Calculated properties

CoKCl3 (P63/mmc), (10-10)-oriented surface, 11.8 Å film by MACE-MPA-0 (machine-learned potential) → surface energy 0.11 J/m^2
W4Ta3 (I4/mmm), (101)-oriented surface, 9.5 Å film by HSE12 (remark: doubtful: it includes the strain energy of another functional's geometry) → surface energy 3.97 J/m^2
BiAgBaTe3 (P21/m), (010)-oriented surface, 6.8 Å film by HSE06 hybrid DFT → surface energy 0.43 J/m^2
CoSc4Sb (C2/c), (001)-oriented surface, 12.6 Å film by DFT (PBEsol) → surface energy 1.41 J/m^2
CuAuF6 (R-3), (11-20)-oriented surface, 10.6 Å film by DFT-LDA (remark: doubtful: it includes the strain energy of another functional's geometry) → surface energy 0.94 J/m^2
LiAgSO4 (I-4), (100) surface, 12.7 Å film by DFT (PBEsol) → surface energy 0.30 J/m^2
TiScN (Pnma), (100)-oriented surface, 5.3 Å film by HSE06 hybrid DFT (remark: doubtful: it includes the strain energy of another functional's geometry) → surface energy 1.67 J/m^2
In2MgAs2 (P63/mmc), (10-10)-oriented surface, 10.5 Å film by HSE12s (remark: doubtful: it includes the strain energy of another functional's geometry) → surface energy 1.02 J/m^2
GaCuZr (P-6m2), (11-20)-oriented surface, 4.1 Å film by DFT-LDA (remark: doubtful: it includes the strain energy of another functional's geometry) → surface energy 2.18 J/m^2
Bi2Ba2O2Te3 (C2/m), (010)-oriented surface, 4.3 Å film by SevenNet-0 (machine-learned potential) → surface energy 0.24 J/m^2
Ge2C (I-4m2), (100)-oriented surface, 7.0 Å film by DFT (PBEsol) → surface energy 1.26 J/m^2
RhY2Si2 (C2/m), (010)-oriented surface, 6.3 Å film by WC (remark: doubtful: it includes the strain energy of another functional's geometry) → surface energy 1.92 J/m^2